crystal  method  remark  site-to-site standard deviation of the effective correlation energy U at void-adjacent sites [eV]
O₂ as a molecular interstitial in an amorphous oxide with cation composition In:Ga = 1:5  HISS  a learned potential made the glass; not checked against measurements, and a related check on crystals missed  0.36